With HSE06 on r2SCAN geometries, we obtain for an O atom (bonded to 3 Ga; 3.36 Å from the defect) at an O vacancy (charge +2; the missing O was bonded to 3 Ga; nearest metals Ga at 1.8 Å, Ga at 2.4 Å, Ga at 2.6 Å, Ga at 2.9 Å and Ga at 3.3 Å) in amorphous oxide of Ga and Zn in the atomic ratio 5:1 (remark: such values missed their lab check; a learned potential made the glass; includes a lasting rearrangement of the glass) an oxygen-17 quadrupolar coupling C_Q of 5.67 MHz.
Calculations on the aqueous cleavage of the Al-O bond of Al(OH)2(H2O)-OAl(OH)2(H2O) (a cluster model of Al2O3) by Cl⁻ (3 further explicit waters, etchant at 1 mol/L, a path on which the metal first binds the new group) with ωB97M-V/SMD//B3LYP-D4 (remark: this method missed its lab check; includes the metal's uptake of water; the metal may hold too few waters; forms with a further bridge, which can be much lower, were left out) yield an E_el(intermediate) − E_el(separated reactants) with the bond intact and a new non-H2O ligand on the metal of -80.8 kJ/mol and an electronic energy ΔE of the product complex referenced to the free reactants of -61.1 kJ/mol.
With r2SCAN meta-GGA, we obtain for B diffusion along the coincidence interface of Ru(0001) with Ta-terminated WC-type TaN(0001) (matched at 16:13 surface cells, rotated by 13.9°, TaN strained by 2.2% and 2.2%) (remark: this method missed its lab check; an idealized interface) a relative energy of substitutional B, referenced to the most stable B state there of 0.97 eV and an E(B_i) − E(most stable B state there) of 0.00 eV.
Calculations on an O atom (bonded to 4 In; 3.50 Å from the defect) at interstitial H (charge -1; as H on metal; nearest metals In at 1.9 Å, In at 2.0 Å, Zn at 2.5 Å, Zn at 2.8 Å and In at 3.0 Å) in amorphous oxide of In and Zn in the atomic ratio 2:1 with r2SCAN meta-GGA (remark: not checked against measurements; a learned potential made the glass; usually not the lowest form at this charge; without the cell's charged background, about 0.2 eV higher per unit of positive charge; with the core hole its sign may differ) yield an initial-state O 1s core-level binding energy shift relative to the O average in the defect-free film of 0.42 eV and an O 1s binding energy shift in the initial-state approximation, relative to the same atom without the defect of -0.10 eV.
Calculations on a bilayer of GaSe-type GaInS2 (S-Ga-In-S from the bottom) on SnSe2 in AbC BccB stacking (sites lettered from the bottom, anions in capitals, strained to a common lattice) with r2SCAN+rVV10 (remark: not checked against measurements) yield a VB maximum at 0.24 of the Γ-to-M segment (upper vacuum level set to zero) of -6.513 eV, a VBM weight on layer 1 from the bottom of 100 %, a VBM weight on layer 2 from the bottom of 0.00 %, a conduction band edge at M with respect to the vacuum level above the slab of -5.496 eV, a share of the CBM partial charge density in layer 1 from the bottom of 98 % and a share of the CBM partial charge density in layer 2 from the bottom of 2 %.
Calculations on the band of the Si-O stretch of OH bonded to Si (mixed with the bend of OH bonded to Si; motion of the slab's own bonds; 5 modes per cell) at the reacting site before the step O-H* + SiH3(NiPr2) → O-SiH3* + HNiPr2 on α-cristobalite SiO2(101) with a single-silanol density of 4.9 nm⁻² (1.6 nm² cell) with r2SCAN+rVV10 yield an avg. bond length (stretching bonds) of 1.630 angstrom, a Cartesian harmonic force constant k coupling the two atoms along their bond of 26.4 eV/Å² and a relative contribution of the named vibration to the band of 51 %.
Calculations on a C atom (in CF2; bonded to 2 F, and to 2 Si of the surface) of reacted CF2 (inserted into a surface Si-Si bond) on Si(100)-(2×1), with one F on each dimer atom (coverage 0.85 per nm²) with r2SCAN+rVV10 (remark: other products may be lower) yield a d(C–F) of 1.39 angstrom, a C(adsorbate)-Si(surface) bond distance of 1.94 angstrom and a height relative to the topmost heavy atom of the surface before adsorption of -0.5 angstrom.
Calculations on the Os(Si) defect in 4H-silicon carbide (P63mc) (4H polytype, charge +2, spin 1, on the quasi-cubic site of Si, about C3v symmetry, nucleus: Si with 4 C at 1.86 to 1.94 Å, 3.11 Å from the atom with the most spin, mean of 3 alike) with r2SCAN on HSE06 geometries yield a local spin population from Voronoi analysis of 0.028 electrons.